DFT results

We ran PBE0@PBE on Hf2Zr2SnS10 (#164) and found that its theoretical bandgap energy is 2.38 eV.
When GeSi2O6 (#5) (-2% isotropic strain within the (001) plane) is calculated with rigid-ion Morse (force field), the atomic volume is 13.2 Å3/atom.
We ran DFT-LDA on ZrCl (#216) (remark: doubtful) and found that its ⟨v_F⟩ is 3.836 10⁵ m/s.
We ran PET-OMat-S (machine-learned potential) on RePd9 (#187) (remark: without LO-TO splitting) and found that its highest Γ-point phonon frequency is 216 1/cm.